DFT results

Compound  Case  Functional  Remark  Result
the reaction H2* → 2 H* on Si-terminated C54-TiSi2(111) precovered with 8.8 Si per nm²  1.36 nm² cell  rev-vdW-DF2  DFT didn't follow the whole path  H-H distance in the transition state (breaking bond) 0.79 Å; magnitude of the transition state's imaginary frequency (rigid slab) 454 cm-1; net Bader charge on the adsorbate in the transition state -0.09 e; zero-point correction to the forward barrier 0.04 eV
the reaction H2* → 2 H* on Ru(0001) precovered with 1.3 PhEt per nm²  1.59 nm² cell, PhEt: ethylbenzene  rev-vdW-DF2  -  H-H distance in the transition state (breaking bond) 1.14 Å; magnitude of the transition state's imaginary frequency (rigid slab) 699 cm-1; net Bader charge on the adsorbate in the transition state -0.14 e; zero-point correction to the forward barrier -0.07 eV
the reaction H2* → 2 H* on Mo(110) precovered with 2.9 (CH3)3CN per nm²  1.75 nm² cell  rev-vdW-DF2  -  H-H distance in the transition state (breaking bond) 1.05 Å; magnitude of the transition state's imaginary frequency (rigid slab) 712 cm-1; net Bader charge on the adsorbate in the transition state -0.34 e; zero-point correction to the forward barrier -0.07 eV
reaction H2* → 2 H* on Al-terminated RuAl(100) precovered with 1.9 tmm per nm²  1.07 nm² cell, tmm: trimethylenemethane  rev-vdW-DF2  -  H-H distance in the transition state (breaking bond) 1.06 Å; magnitude of the transition state's imaginary frequency (rigid slab) 1159 cm-1; net Bader charge on the adsorbate in the transition state -0.56 e; zero-point correction to the forward barrier -0.01 eV
H2* → 2 H* on CH2CHCH2-precovered Rh(111) (2.0 CH2CHCH2/nm²)  slab area 1.01 × 10⁻¹⁴ cm² per cell  rev-vdW-DF2  -  H-H distance in the transition state (breaking bond) 1.09 Å; magnitude of the transition state's imaginary frequency (rigid slab) 523 cm-1; net Bader charge on the adsorbate in the transition state -0.02 e